At the GGA-PBE level, HfZrTiN₃ (P3̄m1, #164) (P3̄m1 site ordering, fraction of unlike pairs = 0%) (remark: doubtful: it includes the strain energy of another functional's geometry) shows an energy relative to the P3m1 ordering of 3.947 meV per atom.
At the PET-MAD-S 1.6 (machine-learned potential) level, Hf₃TiAl₂C₂ (P3̄m1, #164) (P3̄m1 site ordering, fraction of unlike pairs = 0%) shows an energy relative to the P3m1 ordering of -0.355 meV per atom.
At the MACE-MPA-0+D3(BJ) (machine-learned potential) level, WSSe (P-6m2) (P-6m2 order with 35% unlike pairs) shows an energy relative to the P3m1 ordering of 2.386 meV per atom.
At the GGA-PBE level, Ti₃NbAl₂C₂ (P3̄m1, #164) (P3̄m1 site ordering, fraction of unlike pairs = 17%) (remark: doubtful: it includes the strain energy of another functional's geometry) shows an energy relative to the P3m1 ordering of -0.149 meV per atom.
At the PET-OMat-S (machine-learned potential) level, In₂AsSb (Pmc2₁, #26) shows an energy relative to the P3m1 ordering of -10.68 meV per atom.
At the LDA level, ZrTaWC₃ (P3̄m1, #164) (P3̄m1 site ordering, fraction of unlike pairs = 0%) (remark: doubtful: it includes the strain energy of another functional's geometry) shows an energy relative to the P3m1 ordering of 23.56 meV per atom.
According to PET-OMat-S+D3(BJ) (machine-learned potential), W₂SSe₃ (P3̄m1, #164) has an energy relative to the P3m1 ordering of 1.255 meV per atom.
According to r²SCAN, ScTiN₂ (P3̄m1, #164) (remark: doubtful: it includes the strain energy of another functional's geometry) has an energy relative to the P3m1 ordering of 10.63 meV per atom.
According to r²SCAN, HfSeTe (C2/m, #12) (Cm site ordering, fraction of unlike pairs = 58%) (remark: doubtful: it includes the strain energy of another functional's geometry) has an energy relative to the P3m1 ordering of -5.875 meV per atom.
According to WC, Hf₅S₂Se₈ (P3̄m1, #164) (P3̄m1 site ordering, fraction of unlike pairs = 20%) (remark: doubtful: it includes the strain energy of another functional's geometry) has an energy relative to the P3m1 ordering of 0.062 meV per atom.
At the LDA level, V₂S₃Se (P6̄m2, #187) (P6̄m2 site ordering, fraction of unlike pairs = 20%) (remark: doubtful: it includes the strain energy of another functional's geometry) shows an energy relative to the P3m1 ordering of 0.922 meV per atom.
At the LDA level, Sn₂SSe₃ (P3̄m1, #164) (P3̄m1 site ordering, fraction of unlike pairs = 12%) (remark: doubtful: it includes the strain energy of another functional's geometry) shows an energy relative to the P3m1 ordering of 0.050 meV per atom.
At the LDA (VWN) level, ZrNbN₂ (P3̄m1, #164) (remark: doubtful: it includes the strain energy of another functional's geometry) shows an energy relative to the P3m1 ordering of 6.049 meV per atom.
At the AM05 level, Cd₂Zn₂Se₂TeS (P3, #143) (remark: doubtful: it includes the strain energy of another functional's geometry) shows an energy relative to the P3m1 ordering of -19.02 meV per atom.
According to r²SCAN, ScInN2 (R-3m) has an energy relative to the P3m1 ordering of 9.276 meV per atom.
At the GFN1-xTB (tight binding) level, W₂S₃Se (P3̄m1, #164) shows an energy relative to the P3m1 ordering of 1.401 meV per atom.